| Crystal | Case | Theory | Remark | Result |
|---|---|---|---|---|
| β-Si3N4(0001) terminated with 6.0 NH2 and 6.0 NH groups per nm² | reaction N-H* + VCl4 → N-VCl3* + HCl (first ligand exchange), lateral cell area of 1.50 nm² | r2SCAN+rVV10 | other bonds change too | ΔE_ZPE of the overall reaction, from separated reactants to separated products -0.17 eV |
| hydrogen-passivated Si0.5Ge0.5(100)-2×1 surface with a single H bonded to every dimer atom | etch step (*Ge)(*GeH)(*Si)SiH + Cl2(g) → (*Ge)(*GeH)SiHCl + *SiCl (Cl2 breaking the Si-Si back bond), 1.22 nm² surface cell, reaction at Si breaking its 2.36 Å bond, initial-state bond distances 1.49 Å (H), 2.36 Å (Si), 2.40 Å (Ge) and 2.45 Å (Ge) | r2SCAN+rVV10 | one random arrangement of the alloy | ZPE correction to the reaction energy (separated reactants → product) 0.05 eV |
| otherwise hydrogen-covered germanium (001)-(2×1) surface | reaction BCl2* + H* → BCl* + HCl(g) (elimination from an adsorbed fragment; the group's Cl leaves with the other site's H, and its B atom bonds to that site) at the two atoms of one dimer (Ge-BCl2 and Ge-H), lateral cell area of 2.56 nm² | r2SCAN+rVV10 | other bonds change too | ΔE_ZPE of the reaction, with the products at infinite separation -0.07 eV |